Computed values

When the Cu-Y pair (Cu_i–Y_Hf) in m-hafnium dioxide (charge +1, spin 1/2, about C1 symmetry, nucleus: O with 1 Cu at 1.91 Å, 2 Hf at 2.10 to 2.18 Å and 1 Y at 2.26 Å, 1.91 Å from the atom with the most spin) is calculated with HSE06 hybrid DFT, the principal component of A(¹⁷O) with the smallest absolute value is -23.1 MHz, the ¹⁷O A-tensor eigenvalue of intermediate magnitude is -23.3 MHz, the ¹⁷O principal hyperfine coupling constant (largest in magnitude) is -71.9 MHz and the core spin-polarisation contribution to A_iso(¹⁷O) is 12.9 MHz.